First-principles data

* orthorhombic intermetallic SrAuSn2 (space group Cmcm): r2SCAN+D3(BJ) mean density of states in a window of roughly ±0.2 eV centred on EF 0.313 states/eV per atom
* monoclinic intermetallic Al2W3Ni (space group C2), external pressure of 8 GPa: DFT (PBEsol) mean density of states in a window of roughly ±0.2 eV centred on EF 0.735 states/eV per atom
* tetragonal intermetallic MoCoFe2 (space group P4/mmm): MACE-MPA-0 (machine-learned potential) GH 73.37 GPa, aggregate Young's modulus Y (VRH) 190.9 GPa, elastic modulus C11 207.3 GPa, elastic modulus C12 99.67 GPa, elastic modulus C13 158.8 GPa, elastic modulus C33 248.3 GPa
* rhombohedral intermetallic BaNiCu2 (space group R3m), biaxial ε∥ = -1%, (0001) plane: MACE-MPA-0 (machine-learned potential) energy difference ΔE with respect to the unstrained lattice 2.220 meV per atom, mean biaxial stress (tension positive) -1.668 GPa